* CuMgS2 (space group C2/m, monoclinic), (100)-oriented surface, d_slab = 13.3 Å: DFT (PBEsol) work function 5.27 eV
* MgNi2AgGe2 (space group Pmn2_1, orthorhombic): DFT (PBE) electronic DOS in a window of about ±0.4 eV centered on the Fermi energy 0.407 states/eV per atom
* BiSbSeTe2 (space group R3m, rhombohedral), 2D sheet, 1L: r2SCAN+rVV10 (remark: doubtful) ionization potential 5.13 eV
* Ti3Cr2MoN6 (space group P-6, hexagonal): DFT (PBEsol) volume 9.6 Å³ per atom
* rutile-type MgF2, neutral vacancy on the F sublattice (V_F), fluorine-rich, 24 atoms/cell: revPBE+D3(BJ) (remark: doubtful: it includes the strain energy of another functional's geometry) formation energy 7.19 eV
* ordered In0.2Ga0.8As (space group Imm2, orthorhombic), (100)-oriented surface, d_slab = 6.2 Å: SevenNet-l3i5 (machine-learned potential) surface formation energy 0.54 J/m²
* Ge2CSi3N8 (space group Pm, monoclinic): DFT-LDA volume 10.0 Å³ per atom
* Mg2GeHfO6 (space group R3, rhombohedral), Hf-site Bi (Bi_Hf), 1/4 substitution: DFT (PBEsol) substitution energy E_sub 7.82 eV